With SCAN, we obtain for Nb₂Si₃C₅ [I-4m2, tetragonal] a density of states within about 0.2 eV of the Fermi level of 0.235 states/eV per atom.
Calculations on Zr₄InSiC₂ [P-6m2, hexagonal] with WC yield a volume of 16.8 Å³/atom.
Calculations on Cr₃CP [Cmcm, orthorhombic] (spins ferromagnetic) with rev-vdW-DF2 yield a net magnetic moment of 0.09 μB/atom.
Calculations on LaBi (lanthanum monobismuthide) [P4/mmm, tetragonal] (at 3 GPa) with DFT-LDA yield a density of states within about 0.2 eV of the Fermi level of 0.490 states/eV per atom.
With Stillinger-Weber (force field), we obtain for Cd8SeS3Te4 [C2] a bulk modulus of 49 GPa.
Calculations on Ba₂SrY₃Ag₃Al₃ [Imm2, orthorhombic] with r²SCAN yield a formation energy of -0.14 eV/atom.
Calculations on VWIn [P3m1, trigonal] with MS-PBEl yield a density of states within about 0.2 eV of the Fermi level of 0.271 states/eV per atom and a mean Fermi velocity of 4.732 10⁵ m/s.
With GGA-PBEsol, we obtain for Cu₃TeS₃F [R3m, rhombohedral] a formation energy of -0.39 eV/atom.
Calculations on Ti4AuAsN2 [P-6m2] with MACE-MPA-0 (machine-learned potential) yield a formation energy of -1.22 eV/atom.
Calculations on CdSnN2 [I41/amd] with PET-OMat-S (machine-learned potential) yield an elastic constant C44 of 76.49 GPa, a Poisson's ratio (Hill average) of 0.294, a longitudinal speed of sound in a polycrystal of 5.176 km/s, a transverse speed of sound in a polycrystal of 2.796 km/s and an elastic Debye temperature of 390.8 K.
Calculations on InMnGaH₆ [P312, trigonal] with GGA-PBEsol yield a largest spin moment on one atom of 1.066 μB, a magnetocrystalline anisotropy (positive for an easy axis) of 0.047 meV/atom, a magnetocrystalline anisotropy per volume (positive for an easy axis) of 0.775 MJ/m³ and an orbital moment of the most magnetic element of 0.058 μB.
With HSE, we obtain for In3Al2P2Sb3 [R3m] a computed band gap of 0.32 eV.
Calculations on Tl₃SeO₄F [I4/mcm, tetragonal] with r²SCAN yield a hole mass (harmonic mean over directions) of 0.874 m_e.
With GGA-PBEsol, we obtain for Co₄In₃Ni₃ [P3m1, trigonal] (on the lattice of Co4Pd3Ni3) a density of states within about 0.2 eV of the Fermi level of 0.970 states/eV per atom, a spin polarisation near the Fermi level of -55.75 % and a largest spin moment on one atom of 1.720 μB.
With GGA-PBEsol, we obtain for Y₅HfN₆ [C2/m, monoclinic] a volume of 13.7 Å³/atom.
With MN12-SX, we obtain for Nb₅AlC₂ [P-6m2, hexagonal] a computed band gap of 0.00 eV.
With MACE-MPA-0 (machine-learned potential), we obtain for 4H-GeC [P63mc] (-4.5% uniaxial strain along [0001]) an energy relative to the unstrained cell of 28.75 meV/atom and a uniaxial stress, positive in tension of -16.76 GPa.
Calculations on RbK2Cu3P2 [R-3m] with r²SCAN yield a computed smallest direct gap of 1.500 eV.
With PET-OMAD-S (machine-learned potential), we obtain for Sc8TiP6 [R-3] (at 1.5 GPa) a bulk modulus of 77 GPa.
With HSE, we obtain for IrSn₄ [P3₁21, trigonal] a density of states within about 0.4 eV of the Fermi level of 0.191 states/eV per atom.
With HSE06+BSE, we obtain for CBrN [Pmmn, orthorhombic] (-1.6% biaxial strain in the (010) plane) a binding energy of the lowest direct exciton of 2.427 eV, an energy of the lowest bright exciton of 4.221 eV and a refractive index at 589 nm with excitons of 1.801.
With MACE-MPA-0 (machine-learned potential), we obtain for Ca₃Sc₂O₇ [I4/mmm, tetragonal] a lowest optical phonon at the zone centre (negative if imaginary) of -156.7 cm⁻¹.
Calculations on AsIn₂AlO₆ [R3, rhombohedral] with GGA-PBEsol yield a volume of 11.7 Å³/atom.
With HISS, we obtain for Ag₂CuAl [P4/mmm, tetragonal] (remark: doubtful: it relaxed to a cell whose proportions differ from the given one's by over 8%) an elastic constant C44 of 74.95 GPa.